DFT results

Task: estimate the DFT-r2SCAN result for an In atom (neighbours O at 2.07, 2.07, 2.08, 2.24 and 2.37 Å; nearest metal Zn at 3.10 Å; 3.65 Å from the defect) at an O vacancy (charge +1; the missing O was bonded to 2 In and 1 Zn; nearest metals In at 1.5 Å, In at 2.5 Å, Zn at 2.7 Å, Ga at 3.2 Å and In at 3.5 Å) in amorphous In-Ga-Zn oxide (In:Ga:Zn = 3:1:1) (remark: a learned potential made the glass; this form is never the stable one in HSE06).
Answer: s-projected atomic spin population (PAW sphere) 0.003 electrons, n_p↑ − n_p↓ within the atomic PAW sphere 0.002 electrons and d spin density integrated over the atom's PAW sphere 0.000 electrons

Task: estimate the HSE06 on r2SCAN geometries result for an In atom (neighbours O at 2.06, 2.11, 2.12, 2.28 and 2.37 Å; nearest metal In at 3.20 Å; 2.33 Å from the defect) at an O vacancy (charge +1; the missing O was bonded to 2 In and 1 Ga; nearest metals In at 2.1 Å, In at 2.3 Å, Ga at 3.3 Å, In at 3.4 Å and In at 3.6 Å) in a-InGaO (In:Ga = 1:1) (remark: a learned potential made the glass; it may ionize in a larger cell; this form is never the stable one in HSE06).
Answer: s-projected atomic spin population (PAW sphere) 0.018 electrons, n_p↑ − n_p↓ within the atomic PAW sphere 0.006 electrons and d spin density integrated over the atom's PAW sphere 0.002 electrons

Task: estimate the LAK on r2SCAN geometries result for an O atom (neighbours Zn at 1.90 Å (which has 3 O), Zn at 1.97 Å (4 O), Zn at 2.01 Å (4 O), Zn at 2.04 Å (3 O); 2.48 Å from the defect) at an O vacancy (charge +1; the missing O was bonded to 4 Zn; nearest metals Zn at 1.7 Å, Zn at 1.7 Å, Zn at 2.2 Å, Zn at 3.2 Å and Zn at 3.3 Å) in a-GaZnO (Ga:Zn = 1:2) (remark: a learned potential made the glass; the structure isn't a minimum in HSE06; this form is never the stable one in HSE06).
Answer: s-projected atomic spin population (PAW sphere) 0.004 electrons and n_p↑ − n_p↓ within the atomic PAW sphere 0.054 electrons

Q: What does HSE06 on r2SCAN geometries give for a Ga atom (neighbours O at 1.86, 1.88 and 1.94 Å; nearest metal Zn at 2.77 Å; 3.88 Å from the defect) with the most spin in its sphere at an O vacancy holding one H (charge 0; as H on metal; the missing O was bonded to 1 Ga and 3 Zn; nearest metals Zn at 2.0 Å, Zn at 2.0 Å, Ga at 2.0 Å, Zn at 2.1 Å and Zn at 3.6 Å) in a-GaZnO (Ga:Zn = 1:1) (remark: a learned potential made the glass; this form is never the stable one in HSE06)?
A: The s-projected atomic spin population (PAW sphere) is 0.105 electrons, the n_p↑ − n_p↓ within the atomic PAW sphere is 0.094 electrons and the d spin density integrated over the atom's PAW sphere is 0.017 electrons.

Task: estimate the HSE06 on r2SCAN geometries result for an In atom (neighbours O at 2.11, 2.12, 2.17, 2.20 and 2.26 Å; nearest metal In at 3.10 Å; 5.67 Å from the defect) at an O vacancy (charge +1; the missing O was bonded to 3 In; nearest metals In at 1.9 Å, In at 2.2 Å, In at 2.9 Å, Zn at 3.1 Å and Zn at 3.2 Å) in a-InZnO (In:Zn = 1:5) (remark: a learned potential made the glass; it may ionize in a larger cell; this form is never the stable one in HSE06).
Answer: s-projected atomic spin population (PAW sphere) 0.001 electrons, n_p↑ − n_p↓ within the atomic PAW sphere 0.000 electrons and d spin density integrated over the atom's PAW sphere 0.000 electrons

Q: What does LAK on r2SCAN geometries give for an O atom (neighbours Ga at 1.83 Å (which has 4 O), Zn at 1.91 Å (3 O), In at 2.03 Å (3 O); 2.98 Å from the defect) at an O vacancy holding one H (charge 0; as H on metal; the missing O was bonded to 3 In and 1 Zn; nearest metals In at 2.1 Å, Zn at 2.3 Å, In at 2.5 Å, In at 2.8 Å and Ga at 3.0 Å) in amorphous InGaZnO4 (remark: a learned potential made the glass; this form is never the stable one in HSE06)?
A: The s-projected atomic spin population (PAW sphere) is 0.004 electrons and the n_p↑ − n_p↓ within the atomic PAW sphere is 0.061 electrons.

Q: What does LAK on r2SCAN geometries give for an O atom (neighbours Zn at 1.98 Å (which has 4 O), Zn at 2.00 Å (4 O), In at 2.14 Å (4 O), In at 2.23 Å (6 O); 3.18 Å from the defect) at an O vacancy (charge +1; the missing O was bonded to 2 In and 2 Zn; nearest metals In at 1.7 Å, In at 2.1 Å, Zn at 2.4 Å, Zn at 2.7 Å and Zn at 2.9 Å) in amorphous In-Ga-Zn oxide (In:Ga:Zn = 5:1:6) (remark: a learned potential made the glass; it may ionize in a larger cell; this form is never the stable one in HSE06)?
A: The s-projected atomic spin population (PAW sphere) is 0.006 electrons and the n_p↑ − n_p↓ within the atomic PAW sphere is 0.064 electrons.

Task: estimate the DFT-r2SCAN result for an In atom (neighbours O at 2.07, 2.10 and 2.14 Å; nearest metal Zn at 2.90 Å; 1.77 Å from the defect) with the most spin in its sphere at an O vacancy (charge +1; the missing O was bonded to 2 In and 2 Zn; nearest metals In at 1.8 Å, Zn at 2.3 Å, Zn at 2.6 Å, In at 2.6 Å and Zn at 3.3 Å) in amorphous In-Zn oxide (In:Zn = 2:1) (remark: a learned potential made the glass; it may ionize in a larger cell; this form is never the stable one in HSE06).
Answer: s-projected atomic spin population (PAW sphere) 0.130 electrons, n_p↑ − n_p↓ within the atomic PAW sphere 0.078 electrons and d spin density integrated over the atom's PAW sphere 0.004 electrons

Q: What does LAK on r2SCAN geometries give for an In atom (neighbours O at 2.17, 2.18, 2.20, 2.24 and 2.26 Å; nearest metal In at 3.17 Å; 1.98 Å from the defect) at an O vacancy (charge +1; the missing O was bonded to 3 In; nearest metals In at 1.9 Å, In at 2.0 Å, In at 2.9 Å, In at 3.6 Å and In at 3.7 Å) in a-In2O3 (remark: a learned potential made the glass; it may ionize in a larger cell; this form is never the stable one in HSE06)?
A: The s-projected atomic spin population (PAW sphere) is 0.049 electrons, the n_p↑ − n_p↓ within the atomic PAW sphere is 0.035 electrons and the d spin density integrated over the atom's PAW sphere is 0.006 electrons.

Q: What does LAK on r2SCAN geometries give for an In atom (neighbours O at 2.10, 2.11, 2.13, 2.24 and 2.25 Å; nearest metal Zn at 3.06 Å; 2.46 Å from the defect) at an O vacancy (charge +1; the missing O was bonded to 1 In, 1 Ga and 1 Zn; nearest metals Ga at 1.9 Å, Zn at 2.4 Å, In at 2.5 Å, Zn at 2.9 Å and In at 3.5 Å) in amorphous indium gallium zinc oxide with an atomic ratio of In:Ga:Zn = 4:2:3 (remark: a learned potential made the glass; it may ionize in a larger cell; this form is never the stable one in HSE06)?
A: The s-projected atomic spin population (PAW sphere) is 0.003 electrons, the n_p↑ − n_p↓ within the atomic PAW sphere is 0.001 electrons and the d spin density integrated over the atom's PAW sphere is 0.002 electrons.

Q: What does HSE06 on r2SCAN geometries give for an H atom (neighbours Ga at 1.83 Å (which has 4 O); nearest O at 2.64 and 2.74 Å; H at 0.908 Å) at an O vacancy holding two H (charge +1; as H2; the missing O was bonded to 1 In and 2 Ga; nearest metals Ga at 2.1 Å, In at 2.5 Å, Ga at 2.6 Å, Ga at 2.9 Å and Ga at 3.4 Å) in amorphous indium gallium zinc oxide with an atomic ratio of In:Ga:Zn = 1:4:1 (remark: a learned potential made the glass; this form is never the stable one in HSE06)?
A: The s-projected atomic spin population (PAW sphere) is 0.032 electrons.

Task: estimate the DFT-r2SCAN result for an In atom (neighbours O at 2.10, 2.11, 2.12, 2.18 and 2.19 Å; nearest metal In at 3.07 Å; 4.87 Å from the defect) at an O vacancy (charge +1; the missing O was bonded to 2 In and 2 Zn; nearest metals In at 2.1 Å, Zn at 2.2 Å, In at 2.3 Å, Zn at 2.5 Å and Zn at 3.5 Å) in amorphous indium gallium zinc oxide with an atomic ratio of In:Ga:Zn = 2:1:1 (remark: a learned potential made the glass; it may ionize in a larger cell; this form is never the stable one in HSE06).
Answer: s-projected atomic spin population (PAW sphere) 0.002 electrons, n_p↑ − n_p↓ within the atomic PAW sphere 0.001 electrons and d spin density integrated over the atom's PAW sphere 0.000 electrons

Task: estimate the HSE06 on r2SCAN geometries result for an In atom (neighbours O at 2.07, 2.07 and 2.12 Å; nearest metal Zn at 2.99 Å; 3.38 Å from the defect) with the most spin in its sphere at an O vacancy holding one H (charge 0; as H on metal; the missing O was bonded to 3 In and 1 Zn; nearest metals Zn at 1.9 Å, In at 2.2 Å, In at 2.8 Å, In at 3.4 Å and Zn at 3.8 Å) in amorphous indium gallium zinc oxide with an atomic ratio of In:Ga:Zn = 1:1:2 (remark: a learned potential made the glass; this form is never the stable one in HSE06).
Answer: s-projected atomic spin population (PAW sphere) 0.143 electrons, n_p↑ − n_p↓ within the atomic PAW sphere 0.089 electrons and d spin density integrated over the atom's PAW sphere 0.006 electrons

Task: estimate the HSE06 on r2SCAN geometries result for a Ga atom (neighbours O at 1.82, 1.85, 1.92, 1.98 and 2.20 Å; nearest metal Ga at 2.73 Å; 3.27 Å from the defect) at an O vacancy holding one H (charge 0; as H on metal; the missing O was bonded to 2 Ga and 2 Zn; nearest metals Zn at 1.8 Å, Ga at 1.9 Å, Zn at 2.2 Å, Ga at 2.3 Å and Ga at 3.2 Å) in a-GaZnO (Ga:Zn = 5:1) (remark: a learned potential made the glass; this form is never the stable one in HSE06).
Answer: s-projected atomic spin population (PAW sphere) -0.002 electrons, n_p↑ − n_p↓ within the atomic PAW sphere -0.003 electrons and d spin density integrated over the atom's PAW sphere 0.000 electrons

Task: estimate the LAK on r2SCAN geometries result for a Ga atom (neighbours O at 1.87, 1.92, 1.92 and 1.92 Å; nearest metal Ga at 2.77 Å; 1.81 Å from the defect) at an O vacancy (charge +1; the missing O was bonded to 3 Ga; nearest metals Ga at 1.5 Å, Ga at 1.8 Å, Ga at 2.3 Å, Ga at 3.2 Å and Ga at 3.3 Å) in a-Ga2O3 (remark: a learned potential made the glass; this form is never the stable one in HSE06).
Answer: s-projected atomic spin population (PAW sphere) 0.039 electrons, n_p↑ − n_p↓ within the atomic PAW sphere 0.067 electrons and d spin density integrated over the atom's PAW sphere 0.017 electrons

Task: estimate the HSE06 on r2SCAN geometries result for an In atom (neighbours O at 2.12, 2.16, 2.20, 2.23 and 2.25 Å; nearest metal Ga at 3.04 Å; 2.1 Å from the defect) with the most spin in its sphere at an O vacancy (charge +1; the missing O was bonded to 1 In and 2 Ga; nearest metals Ga at 2.0 Å, In at 2.1 Å, Ga at 2.6 Å, Ga at 2.9 Å and In at 3.6 Å) in a-InGaO (In:Ga = 2:1) (remark: a learned potential made the glass; the structure isn't a minimum in HSE06; it may ionize in a larger cell; this form is never the stable one in HSE06).
Answer: s-projected atomic spin population (PAW sphere) 0.090 electrons, n_p↑ − n_p↓ within the atomic PAW sphere 0.044 electrons and d spin density integrated over the atom's PAW sphere 0.010 electrons

Task: estimate the HSE06 on r2SCAN geometries result for an O atom (neighbours Zn at 2.11 Å (which has 4 O), In at 2.12 Å (5 O), In at 2.15 Å (5 O), In at 2.22 Å (6 O); 3.47 Å from the defect) at an O vacancy (charge +1; the missing O was bonded to 3 In and 1 Zn; nearest metals Zn at 1.8 Å, In at 2.1 Å, In at 2.1 Å, In at 2.9 Å and In at 3.1 Å) in a-InZnO (In:Zn = 1:1) (remark: a learned potential made the glass; it may ionize in a larger cell; this form is never the stable one in HSE06).
Answer: s-projected atomic spin population (PAW sphere) 0.006 electrons and n_p↑ − n_p↓ within the atomic PAW sphere 0.048 electrons

Q: What does LAK on r2SCAN geometries give for a Zn atom (neighbours O at 1.90, 1.90 and 1.95 Å; nearest metal Zn at 2.99 Å; 2.35 Å from the defect) at an O vacancy (charge +1; the missing O was bonded to 2 Ga and 1 Zn; nearest metals Ga at 1.8 Å, Zn at 2.4 Å, Ga at 3.0 Å, Ga at 3.1 Å and Ga at 3.2 Å) in a-GaZnO (Ga:Zn = 2:1) (remark: a learned potential made the glass; this form is never the stable one in HSE06)?
A: The s-projected atomic spin population (PAW sphere) is 0.000 electrons, the n_p↑ − n_p↓ within the atomic PAW sphere is 0.001 electrons and the d spin density integrated over the atom's PAW sphere is 0.006 electrons.

Task: estimate the LAK on r2SCAN geometries result for an H atom (neighbours In at 1.86 Å (which has 4 O), Zn at 1.87 Å (3 O), Ga at 2.19 Å (3 O); nearest O at 2.68 and 2.73 Å) at an O vacancy holding one H (charge 0; as H on metal; the missing O was bonded to 2 In and 1 Ga; nearest metals Zn at 1.7 Å, Ga at 1.9 Å, In at 2.4 Å, In at 2.5 Å and In at 3.8 Å) in amorphous indium gallium zinc oxide with an atomic ratio of In:Ga:Zn = 1:2:1 (remark: a learned potential made the glass; it may ionize in a larger cell; this form is never the stable one in HSE06).
Answer: s-projected atomic spin population (PAW sphere) 0.008 electrons

Task: estimate the LAK on r2SCAN geometries result for an In atom (neighbours O at 2.09, 2.13, 2.14, 2.16 and 2.17 Å; nearest metal Zn at 3.05 Å; 5.27 Å from the defect) at an O vacancy (charge +1; the missing O was bonded to 2 In and 2 Zn; nearest metals In at 1.8 Å, Zn at 2.3 Å, In at 2.6 Å, Zn at 3.2 Å and Zn at 3.3 Å) in amorphous In-Zn oxide (In:Zn = 1:3) (remark: a learned potential made the glass; it may ionize in a larger cell; this form is never the stable one in HSE06).
Answer: s-projected atomic spin population (PAW sphere) 0.002 electrons, n_p↑ − n_p↓ within the atomic PAW sphere 0.002 electrons and d spin density integrated over the atom's PAW sphere 0.000 electrons

Q: What does HSE06 on r2SCAN geometries give for a Zn atom (neighbours O at 1.95, 1.96, 2.14 and 2.18 Å; nearest metal Zn at 2.91 Å; 1.96 Å from the defect) at an O vacancy (charge +1; the missing O was bonded to 4 Zn; nearest metals Zn at 1.9 Å, Zn at 2.0 Å, Zn at 2.3 Å, Zn at 2.5 Å and Zn at 2.6 Å) in amorphous indium gallium zinc oxide with an atomic ratio of In:Ga:Zn = 1:3:6 (remark: a learned potential made the glass; it may ionize in a larger cell; this form is never the stable one in HSE06)?
A: The s-projected atomic spin population (PAW sphere) is 0.030 electrons, the n_p↑ − n_p↓ within the atomic PAW sphere is 0.026 electrons and the d spin density integrated over the atom's PAW sphere is 0.006 electrons.

Q: What does HSE06 on r2SCAN geometries give for a Zn atom (neighbours O at 1.99, 2.01, 2.02 and 2.02 Å; H at 1.83 Å; nearest metal Ga at 2.94 Å; 1.83 Å from the defect) at interstitial H (charge 0; as H on metal; nearest metals Zn at 1.7 Å, Zn at 1.8 Å, Zn at 3.0 Å, Zn at 3.1 Å and Zn at 3.3 Å) in a-GaZnO (Ga:Zn = 1:5) (remark: a learned potential made the glass; this form is never the stable one in HSE06)?
A: The s-projected atomic spin population (PAW sphere) is -0.011 electrons, the n_p↑ − n_p↓ within the atomic PAW sphere is -0.004 electrons and the d spin density integrated over the atom's PAW sphere is 0.055 electrons.

Q: What does HSE06 on r2SCAN geometries give for an In atom (neighbours O at 2.06, 2.10, 2.10, 2.14 and 2.29 Å; nearest metal Ga at 3.06 Å; 5.05 Å from the defect) at an O vacancy (charge +1; the missing O was bonded to 4 In; nearest metals In at 2.2 Å, In at 2.3 Å, In at 2.5 Å, In at 2.7 Å and Ga at 3.3 Å) in amorphous indium gallium zinc oxide with an atomic ratio of In:Ga:Zn = 4:1:1 (remark: a learned potential made the glass; it may ionize in a larger cell; this form is never the stable one in HSE06)?
A: The s-projected atomic spin population (PAW sphere) is 0.006 electrons, the n_p↑ − n_p↓ within the atomic PAW sphere is 0.003 electrons and the d spin density integrated over the atom's PAW sphere is 0.000 electrons.

Q: What does HSE06 on r2SCAN geometries give for an O atom (neighbours Ga at 1.87 Å (which has 4 O), Zn at 1.97 Å (3 O), Zn at 2.02 Å (4 O), Zn at 2.10 Å (5 O); 2.85 Å from the defect) at an O vacancy (charge +1; the missing O was bonded to 1 In and 3 Zn; nearest metals Zn at 1.7 Å, Zn at 1.9 Å, In at 2.1 Å, Zn at 2.5 Å and Ga at 3.6 Å) in amorphous In-Ga-Zn oxide (In:Ga:Zn = 1:1:4) (remark: a learned potential made the glass; it may ionize in a larger cell; this form is never the stable one in HSE06)?
A: The s-projected atomic spin population (PAW sphere) is 0.005 electrons and the n_p↑ − n_p↓ within the atomic PAW sphere is 0.039 electrons.